First-principles data

YMnIn in Amm2 by r2SCAN (remark: the magnetic order is undecided) => magnetization M 0.33 Bohr magnetons per atom
ZnBeGa₂Te₅ in No. 1, no spin by r2SCAN => heat of formation -0.45 eV/atom
CsPt₂Hg₃ in No. 191 by r2SCAN+rVV10 => crystallographic density Dx 12.43 g cm⁻³, cohesive energy Ec 2.74 eV/atom, total DOS at the Fermi energy 0.312 per eV per atom
Rb9Ni8O17 in Imm2, compare: mixture by LDA against the same mixture => LDA energy relative to the mixture of competing phases 61 meV/atom
CaMgP2Se6 in R3 by r2SCAN+rVV10 => magnetization M 0.00 Bohr magnetons per atom
Mn2CrI6 in Pnnm by r2SCAN+U+rVV10 => V/N 33.7 Å³ per atom
CsCaBr₂Cl in No. 139 by HSE06 => calculated bandgap 5.98 eV
Li5CuF6 in C2/m by HSE06 => magnetization M 0.00 Bohr magnetons per atom
Pb₃Lu₂Te₂O₁₂ in No. 1 by PBE => calculated bandgap 2.78 eV
CsAgC₂ in No. 131 by r2SCAN => V/N 30.3 Å³ per atom
K₄CuNiS₄ in No. 2 by r2SCAN => V/N 25.4 Å³ per atom
NbVO4 in I41md by r2SCAN+rVV10 => V/N 10.9 Å³ per atom
Sr2PO3F3 in P1 by HSE06 => calculated bandgap 7.16 eV
TlSbP₂Se₆ in No. 4 by r2SCAN+rVV10 => magnetization M 0.00 Bohr magnetons per atom
CuCoF₆ in No. 148 by HSE06 => calculated smallest direct gap 3.02 eV, crystallographic density Dx 4.51 g cm⁻³
AgCa2YSe4 in P4/mmm by PBEsol => magnetization M 0.00 Bohr magnetons per atom